First-principles data

r2SCAN predicts that Cu6BiSbSe8 [No. 38] (under biaxial strain of +3.6% in the (001) plane, other dimensions fixed) has an average nearest-neighbor distance ⟨dNN⟩ of 2.479 angstrom, a min. Sb–1NN distance of 2.680 angstrom and a longest Sb bond length in the first coordination shell of 2.757 angstrom.
r2SCAN predicts that Lu3Ru2Al [No. 123] (under biaxial strain of -3.6% in the (001) plane, other dimensions fixed) has an average nearest-neighbor distance ⟨dNN⟩ of 2.824 angstrom, a min. Ru–1NN distance of 2.779 angstrom and a longest Ru bond length in the first coordination shell of 2.851 angstrom.
PBEsol gives Co6PtGe4 [No. 156] (under biaxial strain of +3% in the (0001) plane, other dimensions fixed) an average nearest-neighbor distance ⟨dNN⟩ of 2.381 angstrom, a min. Co–1NN distance of 2.329 angstrom and a longest Co bond length in the first coordination shell of 2.927 angstrom.
r2SCAN predicts that Sc3IrCuNiAl3 [No. 189] (in the Y3IrCuNiAl3 lattice) has an average nearest-neighbor distance ⟨dNN⟩ of 2.713 angstrom and a mean Sc-site bond distance (CN = 11) of 3.070 angstrom.
r2SCAN predicts that WPd3Cu2 [No. 123] (under biaxial strain of +2% in the (001) plane, other dimensions fixed) has an average nearest-neighbor distance ⟨dNN⟩ of 2.669 angstrom, a min. Pd–1NN distance of 2.624 angstrom and a longest Pd bond length in the first coordination shell of 2.830 angstrom.
PBEsol gives Fe7Ni3 [No. 12] (under uniaxial strain of +2% in the [001] direction, other dimensions fixed) an average nearest-neighbor distance ⟨dNN⟩ of 2.458 angstrom, a min. Ni–1NN distance of 2.458 angstrom and a longest Ni bond length in the first coordination shell of 2.561 angstrom.
r²SCAN+D3(BJ) gives 1T-niobium(IV) selenide (+4.5% shear deformation between [0001] and [11-20]) an average nearest-neighbor distance ⟨dNN⟩ of 2.593 angstrom, a min. Nb–1NN distance of 2.593 angstrom and a longest Nb bond length in the first coordination shell of 2.600 angstrom.
r2SCAN gives Ti5CrMn6 [No. 71] (under uniaxial strain of +3% in the [010] direction, other dimensions fixed) an average nearest-neighbor distance ⟨dNN⟩ of 2.515 angstrom, a min. Ti–1NN distance of 2.513 angstrom and a longest Ti bond length in the first coordination shell of 3.023 angstrom.